Computed values

compound & space group & case & method & remark & specific surface energy [J/m2] \\
\hline
(101) VRh$_{2}$ surface & Immm & - & r2SCAN & - & 2.2 \\
(331) Sc$_{6}$Os$_{7}$Al$_{8}$Si$_{8}$ surface & Fm$\bar{3}$m & - & r2SCAN & - & 1.8 \\
(111) Fe$_{2}$ZnGa surface & P4/mmm & - & r2SCAN & - & 1.6 \\
(11$\bar{2}$0) BeS surface & P6$_{3}$mc & - & r2SCAN & - & 0.7 \\
(10$\bar{1}$0) CrRu$_{3}$Si$_{2}$ surface & P$\bar{3}$m1 & - & r2SCAN & - & 2.6 \\
(001) Tl$_{4}$In$_{2}$Se$_{5}$ surface & Pna2$_{1}$ & - & r2SCAN+rVV10 & - & 0.3 \\
(100) CuBS$_{2}$ surface & Pna2$_{1}$ & - & r2SCAN & - & 0.3 \\
(01$\bar{1}$3) TaVC surface & P3m1 & - & r2SCAN & - & 3.0 \\
Ba4TiAs4 & P-43n & (110) surface & r2SCAN & perhaps lowered by a distortion & 0.8 \\
(311) Sc$_{6}$Co$_{8}$Ir$_{8}$Si$_{7}$ surface & Fm$\bar{3}$m & - & r2SCAN & - & 2.2 \\
(110) Zn$_{2}$GeS$_{4}$ surface & I$\bar{4}$ & - & r2SCAN & - & 0.7 \\
(110) BiCr$_{2}$O$_{5}$ surface & P2$_{1}$/c & - & r2SCAN & - & 1.1 \\
K3SbTe3Se & R3m & (02-21) surface & r2SCAN+rVV10 & - & 0.3 \\
(001) Cu$_{2}$ZnSiSeS$_{3}$ surface & Cm & - & r2SCAN & may be polar & 1.2 \\
(001) LiFe$_{4}$N$_{4}$ surface & P2$_{1}$/m & - & r2SCAN & - & 1.0 \\
(010) In$_{12}$P$_{10}$S$_{3}$ surface & Cc & - & r2SCAN+rVV10 & - & 0.5 \\